DFT results

When a neutral Bi-on-Ti antisite (6-fold site) in NaBiTi2O6 (R3) (40-atom cell, from the pure elements) is calculated with r2SCAN+D3(BJ) (remark: doubtful: it includes the strain energy of another functional's geometry), the defect formation energy is 8.02 eV.